Computed values

crystal; symmetry; case; method; remark; result
hydroxylated α-Al₂O₃(0001) slab bearing 15.3 bridging OH per square nanometer of surface; -; "band of the bend of CH bonded to two C (the 7th highest in wavenumber of 9 such; one mode per cell) at the reacting site after the step O-H* + SiPh(OMe)3 → O-SiPh(OMe)2* + MeOH, 1.4 nm² surface cell"; r²SCAN+rVV10; "such values missed their lab check in r2SCAN+rVV10; the product may have lower forms"; "vibrational frequency in the harmonic approximation 875 cm-1; harmonic band position after H → D exchange 681 cm-1"
α-cristobalite SiO₂(101) with a single-silanol density of 4.9 nm⁻²; -; band of the N-C stretch of CH3 bonded to N (one mode per cell) at the reacting site after the step O-HfCl3* + MeNH2 → O-HfCl2(NHMe)* + HCl (earlier: HfCl4 binds at O-H and loses Cl as HCl), 1.6 nm² surface cell; PBEsol; "such values missed their lab check in r2SCAN+rVV10; another conformer than in r2SCAN+rVV10; the product may have lower forms"; vibrational frequency in the harmonic approximation 1080 cm-1
hydroxylated monoclinic HfO2(-111), with 2.3 terminal OH and 2.3 bridging OH per nm²; -; "band of the symmetric Hf-O stretch of OH bonded to two Hf (mixed with the bend of OH bonded to two Hf; Hf-O stretch of OH bonded to two Hf; 2 modes per cell) at the reacting site after the step O-H* + HfBr4 → O-HfBr3* + HBr, 1.3 nm² cell"; PBEsol; "such values missed their lab check in r2SCAN+rVV10; the product may have lower forms; less sure, as it couples to atoms that were held"; intensity-weighted mean harmonic frequency 480 cm-1
AlN(101̄0) fully covered with Al–OH and N–H groups (one adsorbate per top-layer Al or N); -; "band of the bend of NH bonded to three Al (the higher in wavenumber of 2 such; one mode per cell) at the reacting site before the step O-H* + MoO2Cl2 → O-MoO2Cl* + HCl, 0.9 nm² surface cell"; r²SCAN+rVV10; -; "vibrational frequency in the harmonic approximation 1007 cm-1; harmonic band position after H → D exchange 786 cm-1"
adsorbate-free Ru(0001); -; "band of the W-F stretch of F bonded to Ru and W (the higher in wavenumber of 2 such; one mode per cell) at the reacting site after the step WF6 → WF5* + F*, 1.0 nm² surface cell"; rev-vdW-DF2; "such values missed their lab check in r2SCAN+rVV10; the product may have lower forms"; vibrational frequency in the harmonic approximation 419 cm-1
beta-Ga2O3; C2/m; In on Ga's site next to Si on Ga's site, charge +1, at a 6-fold site of Ga and a 4-fold site of Ga, C1 symmetry, local vibrational mode: the 2nd highest of 4; RPBE at r²SCAN's lattice; its lab check passed, but had no case like this; vibrational frequency in the harmonic approximation 892 cm-1
4H-SiC(0001), with one OH on each top Si atom; -; band of the O-H stretch of weakly hydrogen-bonded OH bonded to Mo and Si (2 modes per cell) at the reacting site after the step O-H* + MoO2Cl2 → O-MoO2Cl* + HCl, 1.0 nm² cell; PBEsol; "an idealized termination; the product may have lower forms"; intensity-weighted mean harmonic frequency 3375 cm-1
amorphous InGaZnO₄ slab bearing 6.9 OH per square nanometer of surface; -; "band of the bend of OH bonded to two Zn (mixed with the bend of OH bonded to Ga; the higher in wavenumber of 2 such; one mode per cell) at the reacting site before the step O-SiH3* + H2O → O-SiH2(OH)* + H2 (earlier: SiH3(NiPr2) binds at O-H and loses NiPr2 as HNiPr2), 1.2 nm² surface cell"; rev-vdW-DF2; "such values missed their lab check in r2SCAN+rVV10; one small patch, and a learned potential made the glass"; vibrational frequency in the harmonic approximation 889 cm-1
H/Ge(100)-(2×1) at 1 ML coverage (one H on each dimerized Ge); -; "band of the antisymmetric deformation of CH3 bonded to N (mixed with the antisymmetric deformation of CH3 bonded to C; 2 modes per cell) at the reacting site after the step Ge-H* + Hf(NEtMe)4 → Ge-NEtMe* + HfH(NEtMe)3, 1.3 nm² surface cell"; rev-vdW-DF2; the product may have lower forms; intensity-weighted mean harmonic frequency 1434 cm-1
Si(100)-(2×1) with 0.5 ML NH₂ and 0.5 ML H (one of each on every dimer, NH₂ all on one side of the row); -; band of the Hf-N stretch of NH bonded to Hf and Si (one mode per cell) at the reacting site after the step N-H* + HfCl4 → N-HfCl3* + HCl, 1.2 nm² surface cell; r²SCAN+rVV10; the product may have lower forms; "vibrational frequency in the harmonic approximation 588 cm-1; harmonic band position after H → D exchange 542 cm-1"
bare Mo(110); -; band of the antisymmetric deformation of CH3 bonded to three Mo (2 modes per cell) at the reacting site after the step AlMe3 → AlMe2* + Me*, 1.1 nm² cell; PBEsol; "such values missed their lab check in r2SCAN+rVV10; the product may have lower forms"; intensity-weighted mean harmonic frequency 1235 cm-1
adsorbate-free Ir(111); -; "band of the symmetric C-H stretch of CH2 bonded to C and Ir (mixed with the antisymmetric C-H stretch of CH3 bonded to C; one mode per cell) at the reacting site before the step ZnEt* → Zn* + Et* (earlier: ZnEt2 dissociates at its bond to Et), 1.0 nm² surface cell"; r²SCAN+rVV10; "such values missed their lab check in r2SCAN+rVV10; noisy force constants"; "vibrational frequency in the harmonic approximation 3000 cm-1; anharmonic frequency (Morse estimate) 2865 cm-1; harmonic band position after H → D exchange 2180 cm-1"
β-Si₃N₄; P6₃/m; magnesium–titanium complex (Mg_Si–Ti_Si), charge -1, C1 symmetry, local vibrational mode: the 2nd highest of 4, mostly of atoms other than the defect's Mg; HSE06 at r²SCAN's lattice; may lie within the host's longitudinal optical band; vibrational frequency in the harmonic approximation 1153 cm-1
zinc-blende InP; F4̄3m; carbon–oxygen complex (C_P–O_P), charge 0, Cs symmetry, local vibrational mode: the highest of 6, mainly a stretch of In-C; r2SCAN; the structure may be metastable in r2SCAN; "vibrational frequency in the harmonic approximation 567 cm-1; harmonic frequency calculated in the 64-atom host supercell with one k-point 574 cm-1; harmonic frequency with ¹³C substituted for ¹²C at the defect C atom 545 cm-1"
zinc-blende CdTe; F-43m; F on Te's site next to a vacancy of Cd, charge -1, Cs symmetry, local vibrational mode: the 2nd highest of 2; r2SCAN; -; "vibrational frequency in the harmonic approximation 196 cm-1; harmonic frequency calculated in the 64-atom host supercell with one k-point 200 cm-1"
(001)-oriented Si₀.₂₅Ge₀.₇₅ (2×1 surface, H-capped apart from the active site); -; "band of the rock of BH2 bonded to two Si (mixed with the twist of BH2 bonded to two Si; one mode per cell) at the reacting site after the step B2H6(g) → BH3* + BH3(g) (at the two atoms of one dimer (bare Si and bare Si)), 2.5 nm² surface cell"; rev-vdW-DF2; the product may have lower forms; vibrational frequency in the harmonic approximation 565 cm-1
hexagonal La2O3; P-3m1; Al on La's site next to a vacancy of O, charge +1, at a 6-fold site of O, C1 but nearly Cs symmetry, local vibrational mode: the highest of 4; PBEsol at r²SCAN's lattice; its lab check passed, but had no case like this; vibrational frequency in the harmonic approximation 642 cm-1
bare monoclinic ZrO2(-111); -; "band of the Mo-O stretch of O bonded to Mo and Zr (the lower in wavenumber of 2 such; one mode per cell) at the reacting site after the step MoO2Cl2 → MoO2Cl* + Cl*, 1.3 nm² cell"; r²SCAN+rVV10; "such values missed their lab check in r2SCAN+rVV10; the product may have lower forms"; vibrational frequency in the harmonic approximation 845 cm-1
sphalerite ZnSe; -; lithium–lithium complex (Li_Zn–Li_Zn), charge 0, Cs symmetry, local vibrational mode: the 3rd highest of 4; RPBE at r²SCAN's lattice; -; harmonic frequency calculated in the 64-atom host supercell with one k-point 433 cm-1
rhombohedral LaAlO₃; -; nitrogen–vacancy complex (N_O–V_Al), charge +2, C1 symmetry, further mode above the host's phonon bands: the only one, largest on an O with 2 Al and 2 La as neighbours; r2SCAN; -; vibrational frequency in the harmonic approximation 867 cm-1
tungstenite (WS₂); P6₃/mmc; carbon–carbon complex (C_S–C_S), 2H polytype, at the measured lattice, charge 0, D3h symmetry, local vibrational mode: the 3rd highest of 5, shared by the defect's C and C, 2-fold degenerate; HSE06; -; vibrational frequency in the harmonic approximation 685 cm-1
cubic Y₂O₃; Ia3̄; yttrium-site silicon (Si_Y), charge +2, C1 but nearly C2 symmetry, local vibrational mode: the 3rd highest of 4; HSE06 at r²SCAN's lattice; its lab check passed, but had no case like this; vibrational frequency in the harmonic approximation 770 cm-1